We ran rev-vdW-DF2 on atomic N adsorbed on Al/Co-terminated CoAl(110) precovered with 4.4 N per nm² (0.91 nm² cell) (remark: the program warned about an electronic state; the layer rearranges into a higher form than its reference, and a lower one may exist) and found that its nearest-neighbour N_ads–Co_surf distance is 1.84 Å and its nearest-neighbour N_ads–Al_surf distance is 1.87 Å. We ran rev-vdW-DF2 on CH3O adsorbed on (321)-oriented Mo precovered with ethylbenzene at 1.2 × 10¹⁴ molecules/cm² (1.67 nm² cell, PhEt: ethylbenzene) (remark: this method missed its lab check on clean surfaces; the clean surface's cell may differ in width) and found that its change in adsorbate binding energy from the clean surface (positive = weakened, negative = strengthened) is 0.02 eV. When the (V_{N} + S_{N}) complex in wurtzite gallium nitride (spin state with total moment 0 μB for defect charge +2 and 1 μB for defect charge +1) is calculated with DFT-r2SCAN (remark: the pair isn't bound at some charges; such values missed their lab check), the Franck–Condon shift d_FC in charge state +2, from the geometry of charge state +1 is 0.71 eV, the Huang–Rhys S of the final charge state +2 after a vertical transition at the geometry of charge state +1 is 27, the effective mode energy in charge state +2, one-dimensional +2/+1 configuration coordinate is 22 meV, the Franck–Condon shift d_FC in charge state +1, from the geometry of charge state +2 is 0.65 eV, the Huang–Rhys S of the final charge state +1 after a vertical transition at the geometry of charge state +2 is 24 and the effective mode energy in charge state +1, one-dimensional +2/+1 configuration coordinate is 23 meV. We ran rev-vdW-DF2 on r²SCAN+rVV10 geometries on the reaction Sn-O + H2 → Sn-H + H-O of one molecule with one Sn-O bond in ZnSnO3 in non-crystalline form (mean value for 3 representative bonds) (remark: the same calculation in r2SCAN+rVV10 missed its lab check on reaction energies; a learned potential made the glass; the search is unsure in glasses with a metal; reducing the cations instead may be far more favourable; many such bonds gave no path; at some sites the attacked bond doesn't fully break) and found that its reaction energy ΔE referenced to the isolated molecule and the bare glass, negative if favorable is 1.30 eV. When the band of the antisymmetric Hf-O stretch of O bonded to Hf and Si (mixed with the Si-O stretch of O bonded to Hf and Si; one mode per cell) at the reacting site after the step O-H* + O-HfCl3* → (O)2HfCl2* + HCl (earlier: HfCl4 binds at O-H and loses Cl as HCl) on Si(100)-2×1 saturated with one OH and one H per dimer (OH groups aligned on one side of the row) (1.2 nm² per periodic cell) is calculated with DFT-PBEsol (remark: the product may have lower forms), the average length of the stretching bonds is 1.924 Å. When atomic H adsorbed on Ni/Si-terminated NiSi(111) precovered with 1.9 dmap per nm² (1.54 nm² cell, dmap: 1-dimethylamino-2-propoxide) is calculated with rev-vdW-DF2 (remark: the layer rearranges into a lower form than its reference), the nearest-neighbour H_ads–Si_surf distance is 1.51 Å. We ran RPBE//rev-vdW-DF2 on the reaction CF* → C* + F* on Pt(111) (remark: not checked against measurements) and found that its reaction energy with each species adsorbed separately is 1.23 eV. We ran transition-state theory with Eckart tunneling on ωB97M-V//ωB97X-D3(BJ) on the bimolecular oxidative-addition reaction between Pt(CH2CHCH2)2(g) and SiH4(g) producing PtH(CH2CHCH2)2(SiH3)(g) (remark: this method missed its lab check on rates; may be far slower at low pressure) and found that its log₁₀[k_∞(100 °C)/(cm³ molec⁻¹ s⁻¹)] is -17.9, its log₁₀[k_∞(200 °C)/(cm³ molec⁻¹ s⁻¹)] is -16.8, its log₁₀[k_∞(300 °C)/(cm³ molec⁻¹ s⁻¹)] is -16.1 and its log₁₀[k_∞(400 °C)/(cm³ molec⁻¹ s⁻¹)] is -15.6. We ran ωB97X-D3(BJ) on the activated complex through which HfCl4 and In(CH3)3 exchange ligands in the gas phase to form Hf(CH3)Cl3 and In(CH3)2Cl (step 2 of the 2-step path with 2S+1 = 1) and found that its absolute frequency of the imaginary mode is 61 cm⁻¹ and its net Hirshfeld charge on the first reactant moiety is -0.22 e. We ran HSE06 ΔSCF on r²SCAN geometries on Y on La's site next to a vacancy of O in hexagonal La2O3 [P-3m1] (charge -2, on the O site with 6 La at 2.73 Å, atom: Y with 5 O at 2.22 to 2.53 Å, part of the defect) (remark: such values missed their lab check, which had only other elements; less sure, as charge may have moved towards the hole) and found that its ΔE_B(Y 3d) relative to Y_La (q = 0) is -1.67 eV. We ran rev-vdW-DF2 on TaCl(ads) → Ta(ads) + Cl(ads) on TaSi2(10-12) (Si termination) with 15.7 Si nm⁻² preadsorbed (slab cell with a surface area of 1.53 nm²) (remark: this method missed its lab check on clean surfaces' barriers; the surface itself rearranges; the layer rearranges into a lower form than its reference; an adsorbed state may be short-lived; the layer has a lower arrangement that the search missed; the layer rearranges into a higher form than its reference, and a lower one may exist; the layer is metastable; only an estimate, as no saddle converged) and found that its E_TS − E(separately adsorbed products) is 0.11 eV. When Sn grain-boundary diffusion in fcc Rh along the Σ5 (310)[001] symmetric tilt boundary is calculated with DFT-r2SCAN (remark: this method missed its lab check), the segregation energy, E_seg, with respect to the most stable bulk site in Rh (negative for attraction) is -0.52 eV. We ran DFT-HSE06 on the (Y_{Al} + Be_{Al}) complex in wurtzite aluminum nitride (most favourable atomic arrangement for each defect charge) (remark: not checked against measurements) and found that its hydrostatic strain-induced shift in formation energy for charge state q = 0 at ΔV/V = -1.5% is 134 meV, its hydrostatic strain-induced shift in formation energy for charge state q = 0 at ΔV/V = +1.5% is -135 meV, its ΔE_form (-2% biaxial strain, (001) plane, q = 0) is 274 meV, its ΔE_form (+2% biaxial strain, (001) plane, q = 0) is -344 meV, its formation enthalpy change of the defect in charge state 0 with uniaxial loading along [100] to -1% strain, preferred orientation is 20 meV and its formation enthalpy change of the defect in charge state 0 with uniaxial loading along [100] to +1% strain, preferred orientation is -91 meV. When a surface O atom (bonded to H and 2 Hf; donating an H bond to F; 0.4 Å below the adsorbate-free surface's top heavy atom) beside reacted MoF6 (split into F5Mo (on O) and F (on Hf)) on aminated monoclinic HfO2(001), with 3.8 bridging NH2 and 3.8 bridging OH per nm² (coverage 0.95 per nm²) is calculated with r²SCAN on r²SCAN+rVV10 geometries (remark: the surface is metastable, as it has a lower form; other products may be lower), the ground-state QTAIM charge of O is -1.33 e and the final-state partial charge on O from Bader analysis, including the charge of the core hole is -0.99 e. When an ordered monolayer of the phosphonic acid C6H7O3P (R-PO(OH)2 → RPO3H* + H*, R = phenyl, H* on a surface anion) on bare monoclinic ZrO2(001) is calculated with r²SCAN+rVV10 on rev-vdW-DF2 geometries (remark: not checked against measurements; the surface may rebuild to a lower form; a small difference, which magnifies errors; at one density or more, includes a rearrangement of the surface; at one density or more, protons moved, so the layer isn't quite the equation's product), the reaction energy per additional molecule as coverage goes from 2.48 to 3.73 nm⁻² (negative if favourable) is -3.0 eV. When HfO2 (orthorhombic, Pca21, polar) with 3.12% of the anions replaced by N and 3.12% by H (σ = 0, Hf32O60N2H2 simulation cell, monodomain, direction 1 = longest axis, direction 3 = +P defined from the fluorite structure) is calculated with DFT-PBEsol (remark: not checked against measurements), the C44 is 85 GPa, the C55 is 89 GPa and the C66 is 127 GPa.